Calculations on Rb₂Ce₂S₅ (space group Cmce, orthorhombic) with r2SCAN+rVV10 yield an energy offset between the first and second valence bands of 0.00 eV.